Calculated properties

SiBiSe3 [R-3], Al substituting for Si, 1 in 6 | LDA (remark: doubtful: it includes the strain energy of another functional's geometry) | substitution energy -0.08 eV